## Al3Ga3InN7 (R3m, No. 160), neutral Al-site vacancy (V_Al) (site 1 of 3), 42-atom supercell
PBEsol results
remark: doubtful: the moment doesn't fit the electron count, so bands are partly filled on this k-mesh
total magnetization of the cell: 2.84 μB
maximum site-projected spin moment: 0.506 μB

## Ni3ZrS3 (R-3, No. 148), Al incorporated on the Ni sublattice (Al_Ni), 1/12 substitution
HSE06 results
total magnetization of the cell: 4.523 μB
maximum site-projected spin moment: 0.840 μB